When the Ga0.0625In0.9375P/In0.75Al0.25As0.9375P0.0625 heterojunction, (110) orientation, at the in-plane lattice constant of InP is calculated with HSE06+SOC, the electron barrier from Ga0.0625In0.9375P into In0.75Al0.25As0.9375P0.0625 is -0.027 eV, the hole barrier from Ga0.0625In0.9375P into In0.75Al0.25As0.9375P0.0625 is -0.367 eV, the computed band gap E_g of Ga0.0625In0.9375P is 1.351 eV and the computed band gap E_g of In0.75Al0.25As0.9375P0.0625 is 0.957 eV.
When AlP0.875Sb0.125/GaAs0.375P0.625 on Al0.125Ga0.875P(001) is calculated with HSE06+SOC, the electron barrier from AlP0.875Sb0.125 into GaAs0.375P0.625 is 0.633 eV, the hole barrier from AlP0.875Sb0.125 into GaAs0.375P0.625 is -0.267 eV, the computed band gap E_g of AlP0.875Sb0.125 is 1.534 eV and the computed band gap E_g of GaAs0.375P0.625 is 1.899 eV.
When the BaZrO3/BaSnO3 heterojunction, (001) orientation, at the in-plane lattice constant of BaSnO3 is calculated with a dielectric-dependent hybrid+SOC (remark: this method failed a lab check: barrier for electrons), the electron barrier from BaZrO3 into BaSnO3 is -2.344 eV.
When the KTaO3/LaIn0.5Al0.5O3 heterojunction, (001) orientation, at the in-plane lattice constant of SrTiO3 is calculated with a dielectric-dependent hybrid+SOC (remark: this method failed a lab check: barrier for electrons), the electron barrier from KTaO3 into LaIn0.5Al0.5O3 is 2.595 eV.
When the Ge0.46875Si0.53125/Ge0.15625Si0.84375 heterojunction, (001) orientation, at the in-plane lattice constant of Ge0.46875Si0.53125 is calculated with HSE06+SOC, the electron barrier from Ge0.46875Si0.53125 into Ge0.15625Si0.84375 is -0.282 eV, the hole barrier from Ge0.46875Si0.53125 into Ge0.15625Si0.84375 is 0.177 eV, the computed band gap E_g of Ge0.46875Si0.53125 is 0.975 eV and the computed band gap E_g of Ge0.15625Si0.84375 is 0.870 eV.
When Al0.125Ga0.875As/ZnS0.5625Te0.4375 on GaAs(110) is calculated with HSE06+SOC (remark: this method failed a lab check: barrier for electrons), the electron barrier from Al0.125Ga0.875As into ZnS0.5625Te0.4375 is 0.269 eV.
We ran HSE06+SOC on the CdTe0.25S0.75/In0.9375Al0.0625As0.6875P0.3125 heterojunction, (110) orientation, at the in-plane lattice constant of GaSb (remark: this method failed a lab check: barrier for electrons) and found that its electron barrier from CdTe0.25S0.75 into In0.9375Al0.0625As0.6875P0.3125 is -0.266 eV.
When the PbSnO3/CaZrO3 heterojunction, (001) orientation, at the in-plane lattice constant of SrSn0.5Ti0.5O3 is calculated with a dielectric-dependent hybrid+SOC (remark: this method failed a lab check: barrier for electrons), the electron barrier from PbSnO3 into CaZrO3 is 2.167 eV.
We ran HSE06+SOC on the In0.5625Al0.4375As0.4375P0.5625/In0.25Ga0.75As0.75P0.25 heterojunction, (001) orientation, at the in-plane lattice constant of GaAs and found that its electron barrier from In0.5625Al0.4375As0.4375P0.5625 into In0.25Ga0.75As0.75P0.25 is -0.343 eV, its hole barrier from In0.5625Al0.4375As0.4375P0.5625 into In0.25Ga0.75As0.75P0.25 is -0.330 eV, its computed band gap E_g of In0.5625Al0.4375As0.4375P0.5625 is 1.901 eV and its computed band gap E_g of In0.25Ga0.75As0.75P0.25 is 1.229 eV.
When Ge/Si0.5Ge0.46875Sn0.03125 on Ge(110) is calculated with HSE06+SOC, the electron barrier from Ge into Si0.5Ge0.46875Sn0.03125 is -0.118 eV, the hole barrier from Ge into Si0.5Ge0.46875Sn0.03125 is 0.295 eV, the computed band gap E_g of Ge is 0.716 eV and the computed band gap E_g of Si0.5Ge0.46875Sn0.03125 is 0.894 eV.
When the Al0.5In0.5P/Ga0.4375Al0.5625As heterojunction, (001) orientation, at the in-plane lattice constant of GaAs is calculated with HSE06+SOC, the electron barrier from Al0.5In0.5P into Ga0.4375Al0.5625As is 0.216 eV, the hole barrier from Al0.5In0.5P into Ga0.4375Al0.5625As is -0.459 eV, the computed band gap E_g of Al0.5In0.5P is 2.199 eV and the computed band gap E_g of Ga0.4375Al0.5625As is 1.956 eV.
We ran HSE06+SOC on In0.625Ga0.375As0.5Sb0.5/In0.5Al0.5As0.4375Sb0.5625 on GaSb(001) and found that its electron barrier from In0.625Ga0.375As0.5Sb0.5 into In0.5Al0.5As0.4375Sb0.5625 is 0.530 eV, its hole barrier from In0.625Ga0.375As0.5Sb0.5 into In0.5Al0.5As0.4375Sb0.5625 is 0.222 eV, its computed band gap E_g of In0.625Ga0.375As0.5Sb0.5 is 0.251 eV and its computed band gap E_g of In0.5Al0.5As0.4375Sb0.5625 is 1.003 eV.